{"compound": "amorphous Al₂O₃ with 7.2 OH/nm²", "system": "reaction O-H* + MoCp2H2 → O-MoH2(C5H5)* + CpH (MoCp2H2 = bis(cyclopentadienyl)dihydridomolybdenum) at a full inhibitor layer of acetylacetone (enol) (bound by Hacac + OH* → C5H7O2* + H2O; 3.6 per nm²), less one molecule per cell,, slab cell with a surface area of 1.11 nm²", "method": "optB88-vdW//r²SCAN+rVV10", "remark": "not checked against measurements; an unconfirmed saddle; one patch of a glass that a learned potential made; the slab has a lower form", "energy of the transition state with respect to the separated reactants [eV]": 1.62, "activation barrier from the adsorbed state [eV]": 2.45, "ΔETS, inhibited minus uninhibited surface, each at its best site [eV]": 1.30}
{"compound": "clean Ru(0001)", "system": "reaction Hf(NEtMe)4 → C12H31HfN4* + H* (by C-H scission; Hf(NEtMe)4 = tetrakis(ethylmethylamido)hafnium) at a full inhibitor layer of 3-hexyne (bound by hexyne → C6H9* + ½ H2; 3.2 per nm²), slab cell with a surface area of 1.57 nm²", "method": "r²SCAN+rVV10", "remark": "not checked against measurements", "energy of the transition state with respect to the separated reactants [eV]": 1.15, "activation barrier from the adsorbed state [eV]": 2.00, "ΔETS, inhibited minus uninhibited surface, each at its best site [eV]": 4.60, "reaction energy from the separated reactants to the adsorbed products [eV]": 0.45}
{"compound": "amorphous Si₃N₄ surface with 4.3 NH₂ nm⁻² and 4.3 NH nm⁻²", "system": "reaction [C5H7O2]* + Hf(NO3)4 → NO3* + [C5H7O2]Hf(NO3)3 at a full inhibitor layer of acetylacetone (enol) (bound by Hacac + NH2* → C5H7O2* + NH3; 3.4 per nm²), slab cell with a surface area of 1.16 nm²", "method": "optB88-vdW//r²SCAN+rVV10", "remark": "not checked against measurements; a higher saddle may lie on the way; from a constrained structure, not a true saddle; its edge-sharing tetrahedra may be unusually reactive; one patch of a glass that a learned potential made; the slab has a lower form", "energy of the transition state with respect to the separated reactants [eV]": 2.58, "activation barrier from the adsorbed state [eV]": 4.28}
{"compound": "amorphous SiO₂ with 4.1 OH/nm²", "system": "reaction O-H* + MoO2Cl2 → O-MoO2Cl* + HCl at a full inhibitor layer of CF3COOH (bound by CF3COOH + OH* → C2O2F3* + H2O; 3.4 per nm²), slab cell with a surface area of 1.45 nm²", "method": "HSE06-D3(BJ)//r²SCAN+rVV10", "remark": "not checked against measurements; one patch of a glass that a learned potential made; the slab has a lower form", "energy of the transition state with respect to the separated reactants [eV]": 1.14, "activation barrier from the adsorbed state [eV]": 1.56, "reaction energy from the separated reactants to the adsorbed products [eV]": 0.54, "reaction energy from the separated reactants to the separated products [eV]": 0.81}
{"compound": "AlN(0001), with NH2 on three in four of the top Al atoms and NH3 on the rest, carrying the product of N-H* + Mo(NtBu)2(NMe2)2 → N-Mo(NtBu)2(NMe2)* + HNMe2", "system": "reaction Mo(NtBu)2(NMe2)* + H2 → MoH(NtBu)2* + HNMe2, slab cell with a surface area of 1.00 nm²", "method": "HSE06-D3(BJ)//r²SCAN+rVV10", "remark": "not checked against measurements; the polar slab has an unscreened field; the precursor's own reaction is doubtful; the reference surface relaxed to a lower form", "energy of the transition state with respect to the separated reactants [eV]": 1.66, "reaction energy from the separated reactants to the adsorbed products [eV]": 0.17, "reaction energy from the separated reactants to the separated products [eV]": 0.60, "energy required to desorb the gaseous product [eV]": 0.43}
{"compound": "BPSG with an atomic ratio B:P:Si = 3:2:14 (modeled as Si₂₈B₆P₄O₇₅)", "system": "reaction Si-O + H2O → Si-OH + H-O of one molecule with one Si-O bond, one 1.65 Å bond screened for low product energy, nearest neighbours 4 O for the attacked Si and 1 P plus 1 Si for the leaving O, whose bond angle is 137°", "method": "rev-vdW-DF2 on r²SCAN+rVV10 geometries", "remark": "barely checked against measurements; the glass is a bond-switching model; probably about 0.2 eV too low, to judge by coupled cluster on molecules", "energy of the transition state with respect to the separated reactants (free molecule and glass) [eV]": 0.86, "transition-state energy above the molecule's lowest state beside the bond [eV]": 0.74}
{"compound": "amorphous MoO₃ surface bearing 4.1 OH groups per square nanometer, a model of the native oxide on Mo metal", "system": "reaction Hf(NMe2)4 → Hf(NMe2)3* + NMe2* (Hf(NMe2)4 = tetrakis(dimethylamido)hafnium) at a full inhibitor layer of butanethiol (bound by BuSH + OH* → C4H9S* + H2O; 4.1 per nm²), less one molecule per cell,, slab cell with a surface area of 1.46 nm²", "method": "r²SCAN+rVV10", "remark": "not checked against measurements; from a constrained structure, not a true saddle; one patch of a glass that a learned potential made", "energy of the transition state with respect to the separated reactants [eV]": -0.75, "activation barrier from the adsorbed state [eV]": 0.23, "ΔETS, inhibited minus uninhibited surface, each at its best site [eV]": 0.51}
{"compound": "amorphous Ta2O5 with 4.7 OH per nm²", "system": "reaction O-H* + MoF6 → O-MoF5* + HF, 1.27 nm² cell", "method": "HSE06-D3(BJ)//r²SCAN+rVV10", "remark": "r2SCAN+rVV10 missed its lab check on barriers; a lower path may exist; a proton moves first, over the path's highest saddle; one patch of a glass that a learned potential made; other bonds change too; the slab has a lower form", "transition-state energy (relative to the separated reactants, after a proton's move) [eV]": -1.54}
{"compound": "amorphous HfO₂ with 6.7 OH/nm²", "system": "reaction [C6H5S]* + HfCl4 → Cl* + [C6H5S]HfCl3 at a full inhibitor layer of benzenethiol (bound by PhSH + OH* → C6H5S* + H2O; 4.2 per nm²), less one molecule per cell,, slab cell with a surface area of 1.19 nm²", "method": "HSE06-D3(BJ)//r²SCAN+rVV10", "remark": "not checked against measurements; from a constrained structure, not a true saddle; one patch of a glass that a learned potential made; the products lie above the transition state", "energy of the transition state with respect to the separated reactants [eV]": -0.83}
{"compound": "Si₃₀B₈O₇₂ model of borosilicate glass with four B for every 15 Si", "system": "reaction B-O + NH3 → B-NH2 + H-O of one molecule with one B-O bond, lowest obtained in a survey of bonds of the same type", "method": "r²SCAN on r²SCAN+rVV10 geometries", "remark": "barely checked against measurements; the glass is a bond-switching model; probably about 0.2 eV too low, to judge by coupled cluster on molecules", "energy of the transition state with respect to the separated reactants (free molecule and glass) [eV]": 0.52}
{"compound": "hydroxylated monoclinic ZrO2(-111), with 4.5 bridging OH per nm²", "system": "reaction O-H* + SiH(NMe2)3 → O-SiH(NMe2)2* + HNMe2 (first ligand exchange), 1.33 nm² cell", "method": "ωB97M-V//r²SCAN+rVV10", "remark": "r2SCAN+rVV10 missed its lab check on barriers", "ETS − E(separated reactants) [eV]": -0.58, "reverse barrier height with respect to the products in their adsorbed state [eV]": 0.73, "energetic span of the reaction path, desorption included (largest rise from any state to a later one) [eV]": 0.61}
{"compound": "clean Mo(110)", "system": "reaction HfCl4 → HfCl3* + Cl* at a full inhibitor layer of butylphosphonic acid (bound by BuPO3H2 → PC4H10O3* + ½ H2; 5.9 per nm²), less one molecule per cell,, slab cell with a surface area of 1.54 nm²", "method": "rev-vdW-DF2//r²SCAN+rVV10", "remark": "not checked against measurements; a lower path may exist; an unconfirmed saddle; the reference layer relaxed to a lower form; the top may be a constrained point on the way into the layer", "energy of the transition state with respect to the separated reactants [eV]": 1.61, "activation barrier from the adsorbed state [eV]": 1.96, "ΔETS, inhibited minus uninhibited surface, each at its best site [eV]": 4.46}